First-principles data

Within one-shot HSE06 on r2SCAN+rVV10 orbitals and geometries, a freestanding (001)-oriented antipolar Pbca Hf0.5Zr0.5O2 thin film with a thickness of 4 cation layers (indexed with a = 10.0 Å, b = 5.2 Å, c = 5.1 Å, alternating Hf/Zr layers, no adsorbates) (remark: not checked against measurements) is found to have a surface energy (mean of both faces) of 1.73 J/m2, an energy relative to the bulk monoclinic (P21/c) phase of 761.7 meV per cation and an energy of the crystal that it was cut from relative to the bulk monoclinic (P21/c) phase of 55.1 meV per cation.

Within PBEsol on r2SCAN+rVV10 geometries, a free-standing ZrO2 slab (parent phase: tetragonal P42/nmc, orientation: (101), cation layers: 5) (indexed in a 3.6 × 3.6 × 5.2 Å basis, double-sided replacement of oxygen with NH, 4 per side per 45 Å² cell) (remark: not checked against measurements) is found to have a surface energy (mean of both faces, relative to the crystal and free NH3 and H2O at 0 K) of 2.68 J/m2, an energy relative to the bulk monoclinic (P21/c) phase and free NH3 and H2O at 0 K of 838.1 meV per cation, an energy of the crystal that it was cut from relative to the bulk monoclinic (P21/c) phase of 78.7 meV per cation and an energy change from the bare film (per O replaced by NH, taking up NH3 and giving off H2O, negative if favorable) of 1.054 eV.

Within LDA on r2SCAN+rVV10 geometries, an isolated slab with 8 metal-atom layers built from bulk ferroelectric Pca21 HfO2 in the (011) orientation (P ∥ c, OH⁻(ads) on the P+ face and H⁺(ads) on the P− face, 1 of each per 37 Å² cell) (remark: not checked against measurements) is found to have a surface energy (mean of both faces, relative to the crystal and free H2O at 0 K) of 1.31 J/m2, an energy relative to the bulk monoclinic (P21/c) phase and free H2O at 0 K of 427.3 meV per cation and an energy of the crystal that it was cut from relative to the bulk monoclinic (P21/c) phase of 48.6 meV per cation.

Within one-shot HSE06 on r2SCAN+rVV10 orbitals and geometries, a freestanding anatase (I41/amd) TiO2 (001) slab with 6 cation layers (2×2 cell, with 1 × (O replaced by 2 Cl) on each face per 57 Å² cell) (remark: not checked against measurements) is found to have a surface energy (mean of both faces, relative to the crystal and free HCl and H2O at 0 K) of 0.62 J/m2, an energy change from the bare film (per O replaced by 2 Cl, taking up HCl and giving off H2O, negative if favorable) of -1.648 eV and a change in ionisation energy from the bare film (from the bulk band edge, mean of both faces) of 1.33 eV.

a freestanding (010)-oriented film of θ-phase Al2O3 (C2/m, 7 cation layers thick) (11.8 x 2.9 x 5.6 Å reference cell for hkl, uncovered surfaces) was studied in r2SCAN+rVV10 (remark: not checked against measurements; it may have no barrier to the lower form; only metastable), where its surface energy (mean of both faces) equals 2.38 J/m2, its energy relative to the bulk α (corundum, R-3c) phase equals 757.4 meV per cation, its energy above the lowest structure found for this film equals 65 meV per cation and its magnitude of the difference between its faces' vacuum levels equals 0.00 eV.

a (010)-oriented freestanding β-Ga2O3 (C2/m) film 10 cation layers thick (orientation given for a 12.2 × 3.0 × 5.8 Å bulk cell, top and bottom each with 2 × (O exchanged for 2 F) per 69 Å²) was studied in r2SCAN on r2SCAN+rVV10 geometries (remark: not checked against measurements), where its surface energy (mean of both faces, relative to the crystal and free HF and H2O at 0 K) equals 0.64 J/m2, its energy relative to the bulk β (C2/m) phase and free HF and H2O at 0 K equals 138.3 meV per cation, its energy change from the bare film (per O replaced by 2 F, taking up HF and giving off H2O, negative if favorable) equals -1.913 eV and its magnitude of the difference between its faces' vacuum levels equals 0.51 eV.

a free-standing rock-salt (Fm-3m) MgO(110) slab with 10 cation layers (2 by 2 cell, each surface having taken up 3 H2O for every 50 Å²) was studied in one-shot HSE06 on r2SCAN+rVV10 orbitals and geometries (remark: the same calculation in r2SCAN+rVV10 missed its lab check), where its surface energy (mean of both faces, relative to the crystal and free H2O at 0 K) equals 0.28 J/m2 and its energy change from the bare film (per H2O taken up, negative if favorable) equals -2.201 eV.

a free-standing (01-11) film of 6 cation layers cut from hexagonal (P-3m1) La2O3 (3.9 x 3.9 x 6.1 Å reference cell for hkl, uncovered surfaces) was studied in r2SCAN on r2SCAN+rVV10 geometries (remark: not checked against measurements), where its surface energy (mean of both faces) equals 0.75 J/m2, its energy relative to the bulk hexagonal (P-3m1) phase equals 213.9 meV per cation and its magnitude of the difference between its faces' vacuum levels equals 0.00 eV.